## hexagonal Hf₅Sn₃ in P6₃/mcm
r2SCAN results
bulk modulus: 121 GPa

## orthorhombic Mg₂Ga₃Al₃ in Pmmm
r2SCAN results
bulk modulus: 64 GPa

## CsYTe2 in R-3m
r²SCAN+rVV10 results
bulk modulus: 31 GPa

## cubic In₃Se₄ in P4̄3m
r²SCAN+rVV10 results
bulk modulus: 30 GPa

## orthorhombic La₃IrSi₂ in Pnma
r2SCAN results
bulk modulus: 62 GPa

## trigonal Sc₃NS₂ in P3̄m1
r2SCAN results
bulk modulus: 130 GPa

## NbO2 in I41/amd
r2SCAN results
bulk modulus: 201 GPa
observed: NbO2 (tetragonal, I41/a): bulk modulus = 234.19 GPa (296 K, isothermal, Hill average from single-crystal constants, ultrasonic pulse)

## cubic PdSn₂ in Fm3̄m
r2SCAN results
bulk modulus: 90 GPa

## orthorhombic CsSm₂CuSe₄ in Cmcm
r²SCAN+rVV10 results
bulk modulus: 50 GPa

## cubic LiAg₂Al in Fm3̄m
r2SCAN results
bulk modulus: 82 GPa

## tetragonal Ag₂CuAlTe₄ in I4̄
r²SCAN+rVV10 results
bulk modulus: 53 GPa

## LaSi5 in Immm
r2SCAN results
bulk modulus: 83 GPa

## tetragonal Cs₄InBr₅ in I4
r²SCAN+rVV10 results
bulk modulus: 12 GPa

## triclinic zinc hydroxyphosphate (Zn₂(PO₄)(OH)) in P1̄
r2SCAN results
bulk modulus: 78 GPa

## orthorhombic TiMnFe in Imma
r2SCAN results
bulk modulus: 125 GPa

## cubic strontium fluorosilicate (SrSiF₆) in Fm3̄m
r2SCAN results
bulk modulus: 58 GPa